Computed values

| crystal | space group | system | functional | remark | maximum zone-center phonon frequency (no LO-TO splitting) [cm^-1] |
|---|---|---|---|---|---|
| ZnCd3SSe2Te | #8 | - | Stillinger-Weber (force field) | without LO-TO splitting | 407 |
| Be4IrTl | F-43m | - | PET-OMAD-S (machine-learned potential) | without LO-TO splitting | 628 |
| BeZnCd4Te6 | #8 | - | PET-OMAD-S (machine-learned potential) | without LO-TO splitting | 422 |
| Pb3ZnS2Se2 | R3m | on the lattice of Pb3CdS2Se2 | SevenNet-0 (machine-learned potential) | without LO-TO splitting | 218 |